Computed values

formula; symmetry; system; method; remark; vertical photoionization energy (electron release from charge 0) [eV]; vertical emission energy if radiative (hole capture at charge 0) [eV]
HfO2; Pca21; F on O's site, on the O site with 3 Hf neighbours at a mean 2.10 Å, net spin 0 μB at charge +1 and 1 μB at charge 0; r2SCAN meta-GGA; "one charge is never the lowest (negative U); such energies were too low in their lab check"; 1.27; 3.67